Q: What does PET-OMAD-S (machine-learned potential) give for PtCu4 [I4/m] (remark: without LO-TO splitting)?
A: The highest Γ-point phonon frequency is 223 cm-1.

Task: estimate the DFT-LDA result for a neutral La vacancy (8-fold site) in La3Sn4Bi [I4/mcm] (32-atom cell, from the pure elements) (remark: doubtful: it includes the strain energy of another functional's geometry).
Answer: energy of formation 2.73 eV

Task: estimate the DFT-LDA result for a palladium atom occupying a gold lattice site (next to 8 Au and 4 Cu) in tetragonal CuAu<sub>4</sub> [I4/mmm] (1 in 20) (remark: doubtful: the k-mesh, or the interpolation on it, may be too coarse).
Answer: DOS within ~0.4 eV of E<sub>F</sub> 0.262 states/eV per atom

Q: What does DFT (PBEsol) give for a neutral tungsten-site vacancy (site 2 of 3) in monoclinic W<sub>3</sub>Si<sub>5</sub>C<sub>8</sub> [Cm] (32-atom cell, from the pure elements)?
A: The energy of formation is 2.36 eV.

Task: estimate the HISS result for the orthorhombic NiLa<sub>5</sub>Te<sub>2</sub> (100) surface [Pbam] (8.1 Å film).
Answer: DOS within ~0.2 eV of E<sub>F</sub> 1.053 states/eV per atom

Task: estimate the r2SCAN+SOC result for a neutral palladium antisite on the tin site in orthorhombic Sn<sub>2</sub>AuPd<sub>8</sub> [Immm] (33-atom cell).
Answer: DOS within ~0.4 eV of E<sub>F</sub> 0.581 states/eV per atom

Q: What does r2SCAN+D3(BJ)-ATM give for a cadmium atom occupying an indium lattice site (next to 4 As) in rhombohedral Ga<sub>4</sub>In<sub>3</sub>P<sub>3</sub>As<sub>4</sub> [R3m] (1 in 9) (remark: doubtful: the moment doesn't fit the electron count, so bands are partly filled on this k-mesh)?
A: The total magnetic moment per cell is 0.545 Bohr magnetons and the largest local magnetic moment (spin contribution) is 0.053 Bohr magnetons.

Task: estimate the DFT (PBEsol) result for triclinic ordered Hf<sub>2.5</sub>Ti<sub>1.5</sub>CN<sub>2</sub> [P1].
Answer: DOS within ~0.4 eV of E<sub>F</sub> 0.321 states/eV per atom and energy relative to the composition-weighted average of Hf<sub>4</sub>CN<sub>2</sub> and Ti<sub>4</sub>CN<sub>2</sub> in their P1 forms 37.29 meV/atom

Task: estimate the HSE06 hybrid DFT result for the (001) surface of Ir2Rh [Immm] (16.2 Å film).
Answer: theoretical VBM–CBM gap 0.00 eV

Task: estimate the r2SCAN meta-GGA result for Li substituting for Pd (site 1 of 5) in NbPd14Zn [P4/mmm] (1 in 28).
Answer: a-axis lattice constant 5.553 Å, c 7.717 Å, mean distance between the dopant and its 12 nearest neighbours 2.768 Å and atomic volume change ΔΩ/Ω<sub>0</sub> -0.454 %

Task: estimate the PBEsol+DMFT result for L12 Fe<sub>3</sub>Ge.
Answer: largest screened d-shell local moment in the paramagnetic phase 1.759 Bohr magnetons and instantaneous d-shell moment (maximum over sites) 2.312 Bohr magnetons

Q: What does r2SCAN meta-GGA give for a palladium atom occupying a cobalt lattice site in tetragonal GaCoTi<sub>2</sub> [P4/mmm] (1 in 8)?
A: The substitution energy is -0.38 eV.

Q: What does HSE06 hybrid DFT give for a neutral silicon-site vacancy in tugtupite (AlBeNa<sub>4</sub>Si<sub>4</sub>O<sub>12</sub>Cl) (46-atom cell) (remark: doubtful)?
A: The theoretical largest energy gap near the Fermi level is 1.905 eV and the theoretical gap between the highest occupied and lowest unoccupied levels is 1.905 eV.

Q: What does r2SCAN meta-GGA give for a vanadium atom occupying a titanium lattice site in orthorhombic RuTi<sub>2</sub>Sr<sub>3</sub>O<sub>9</sub> [Cmmm] (1 in 4) (remark: doubtful)?
A: The DOS within ~0.4 eV of E<sub>F</sub> is 0.125 states/eV per atom, the DOS spin polarization near E<sub>F</sub> is -78.21 %, the total magnetic moment per cell is 3 Bohr magnetons and the largest local magnetic moment (spin contribution) is 1.122 Bohr magnetons.

Task: estimate the BEEF-vdW result for the monoclinic Ni<sub>3</sub>FeP<sub>2</sub> (110) surface [C2/c] (13.5 Å film) (remark: doubtful: it includes the strain energy of another functional's geometry).
Answer: surface formation energy 1.45 J/m²

Q: What does r2SCAN meta-GGA give for the monoclinic TaWAs<sub>3</sub> (100) surface [C2/m] (22.1 Å film)?
A: The mean nearest-neighbour distance is 2.532 Å, the geometric slab thickness excluding atomic radii is 20.18 Å and the smallest interatomic separation is 2.469 Å.